Calculated properties

Sn3In2Pd3 (#166) by WC -> density of states within about 0.2 eV of the Fermi level 0.364 states/eV per atom
SnHgCu2S2Te2 (#42) by MACE-MPA-0 (machine-learned potential) -> bulk modulus 46 GPa
epsilon-SnCu3 (#59), shear strain of +3% between the [010] and [100] directions by r2SCAN meta-GGA -> mean distance to the nearest neighbour 2.605 Å, shortest distance from Cu to its first shell of neighbours 2.582 Å, longest distance from Cu to its first shell of neighbours 2.966 Å
Co5Ir2Pt3 (#156) by v2-sregTM -> density of states within about 0.2 eV of the Fermi level 1.057 states/eV per atom, spin polarisation near the Fermi level -20.09 %, largest spin moment on one atom 1.917 μB
Zr2Si3Ge (Amm2), on the lattice of W2Si3Ge by DFT (PBEsol) -> density of states within about 0.2 eV of the Fermi level 0.522 states/eV per atom
ReMoTiSe6 (#156) by PBEsol+SOC -> net moment 0.03 μB per atom
BaLa3Te4 (Cmmm) by DFT (PBEsol) -> density of states within about 0.2 eV of the Fermi level 0.592 states/eV per atom
MoTi3C4 (#139) by PET-OMAD-S (machine-learned potential) -> bulk modulus 268 GPa
ReMoS3Se (#156), pressurized to 4 GPa by rev-vdW-DF2 -> lattice constant a 3.178 Å, lattice constant c 11.81 Å, density 7.354 g/cm³, mean distance to the nearest neighbour 2.416 Å, shortest distance from Se to its first shell of neighbours 2.522 Å, longest distance from Se to its first shell of neighbours 2.522 Å
Bi2Zr3Sb (#63) by HSEsol -> volume 23.7 Å³ per atom
CuRhHf4 (#65) by r2SCAN+rVV10 -> density of states within about 0.2 eV of the Fermi level 0.524 states/eV per atom
Fe2MgO3 (#12) by DFT (PBEsol) -> density of states within about 0.4 eV of the Fermi level 0.401 states/eV per atom, spin polarisation near the Fermi level -85.76 %, largest spin moment on one atom 3.593 μB